Simulation summary

We ran PET-OMAD-S (machine-learned potential) on GeTaCSn in P3m1, no. 156 and found that its atomic volume is 18.0 Å³ per atom.